Simulation summary

DFT-LDA predicts that a two-dimensional structure of ordered Sn₀.₅Ge₀.₅Se in P2₁/m (2 layers) has an ionization energy of 4.92 eV. PET-OMat-S (machine-learned potential) predicts that LaScH₄(112̄0) surface in R3̄m (7.3 Å film) has a surface formation energy of 0.66 J/m². SevenNet-0 (machine-learned potential) predicts that Nb₄P₄Se₃S in C2 has a formation energy of -0.78 eV/atom. DFT (PBEsol) gives Ti_Zr in zirconium silicon sulfide (ZrSiS) in P4/nmm (under -2.4% of biaxial strain in the (001) plane, 1 in 8) a substitution energy E_sub of 0.74 eV.